{"compound": "NiCuAl", "space_group": "Cmcm", "method": "the RPA on formation and cohesion (on r²SCAN's orbitals)", "atomisation energy per atom within the random phase approximation (RPA) [eV per atom]": 3.96, "formation energy E_f at the RPA level [eV per atom]": -0.38}
{"compound": "Nb₃Si₂", "space_group": "#127", "method": "the RPA on formation and cohesion (on r²SCAN's orbitals)", "atomisation energy per atom within the random phase approximation (RPA) [eV per atom]": 6.62, "formation energy E_f at the RPA level [eV per atom]": -0.654}
{"compound": "BaMgF₄", "space_group": "#15", "method": "the RPA on formation and cohesion (on r²SCAN's orbitals)", "atomisation energy per atom within the random phase approximation (RPA) [eV per atom]": 4.93, "formation energy E_f at the RPA level [eV per atom]": -3.92}
{"compound": "Zr₃S", "space_group": "#63", "method": "the RPA on formation and cohesion (on r²SCAN's orbitals)", "atomisation energy per atom within the random phase approximation (RPA) [eV per atom]": 6.03}
{"compound": "BaAl(BO₃)F₂", "space_group": "#176", "method": "the RPA on formation and cohesion (on r²SCAN's orbitals)", "atomisation energy per atom within the random phase approximation (RPA) [eV per atom]": 5.90, "formation energy E_f at the RPA level [eV per atom]": -3.47}
{"compound": "Ca₅SeS₄", "space_group": "#139", "method": "the RPA on formation and cohesion (on r²SCAN's orbitals)", "atomisation energy per atom within the random phase approximation (RPA) [eV per atom]": 4.52, "formation energy E_f at the RPA level [eV per atom]": -2.41}
{"compound": "HfTiRu₂", "space_group": "#123", "method": "the RPA on formation and cohesion (on r²SCAN's orbitals)", "atomisation energy per atom within the random phase approximation (RPA) [eV per atom]": 6.80}
{"compound": "TiTaC₂", "space_group": "#123", "method": "the RPA on formation and cohesion (on r²SCAN's orbitals)", "atomisation energy per atom within the random phase approximation (RPA) [eV per atom]": 7.61}
{"compound": "SrP", "space_group": "P-62m", "method": "the RPA on formation and cohesion (on r²SCAN's orbitals)", "atomisation energy per atom within the random phase approximation (RPA) [eV per atom]": 3.65, "formation energy E_f at the RPA level [eV per atom]": -1.21}
{"compound": "SrZn(CO₃)₂", "space_group": "#148", "method": "the RPA on formation and cohesion (on r²SCAN's orbitals)", "atomisation energy per atom within the random phase approximation (RPA) [eV per atom]": 5.18, "formation energy E_f at the RPA level [eV per atom]": -2.02}
{"compound": "chalcopyrite MgSiP2", "space_group": "I-42d", "method": "the RPA on formation and cohesion (on r²SCAN's orbitals)", "atomisation energy per atom within the random phase approximation (RPA) [eV per atom]": 3.67, "formation energy E_f at the RPA level [eV per atom]": -0.54}
{"compound": "CuAlSnSe₄", "space_group": "#82", "method": "the RPA on formation and cohesion (on r²SCAN's orbitals)", "atomisation energy per atom within the random phase approximation (RPA) [eV per atom]": 3.42}
{"compound": "Ba₄SbAsO", "space_group": "#107", "method": "the RPA on formation and cohesion (on r²SCAN's orbitals)", "atomisation energy per atom within the random phase approximation (RPA) [eV per atom]": 3.93}
{"compound": "CaSb4Te7", "space_group": "P-3m1", "method": "the RPA on formation and cohesion (on r²SCAN's orbitals)", "atomisation energy per atom within the random phase approximation (RPA) [eV per atom]": 2.71, "formation energy E_f at the RPA level [eV per atom]": -0.37}
{"compound": "Sr₂Se₃", "space_group": "#2", "method": "the RPA on formation and cohesion (on r²SCAN's orbitals)", "atomisation energy per atom within the random phase approximation (RPA) [eV per atom]": 3.81, "formation energy E_f at the RPA level [eV per atom]": -1.78}
{"compound": "Fe₂IrSi", "space_group": "#216", "method": "the RPA on formation and cohesion (on r²SCAN's orbitals)", "atomisation energy per atom within the random phase approximation (RPA) [eV per atom]": 5.36, "formation energy E_f at the RPA level [eV per atom]": -0.325}